formula	system	theory	remark	quadrupole coupling C_Q of ¹⁷O [MHz]	field-gradient asymmetry η
low-density non-crystalline InGaZnO4 (mass density 5.24 g/cm³)	O atom (bonded to 1 In, 1 Ga and 1 Zn at 1.82 to 2.06 Å), pristine structure from quench run 5	r2SCAN	such values missed their lab check; a learned potential made the glass	4.74	0.49